DFT results

[r²SCAN+rVV10] short-circuited WN(0001)/Zn0.67Mg0.33O(0001)/WN(0001) capacitor with a wurtzite film and N-terminated electrodes, 8 cation planes thick, ordered alloy with zigzag chains of the rarer cation, NiAs-type WN strained to fit the film, abrupt single-domain model, at the interface that the polarization points away from (remark: not checked against measurements; an electrode reconstructed): areal density of contacts from the film's O to the electrode's N = 3.7 per nm², shortest length of contacts from the film's O to the electrode's N = 1.39 Å, mean length of contacts from the film's O to the electrode's N = 1.39 Å, areal density of contacts from the film's Mg to the electrode's N = 3.7 per nm², shortest length of contacts from the film's Mg to the electrode's N = 2.43 Å, mean length of contacts from the film's Mg to the electrode's N = 2.43 Å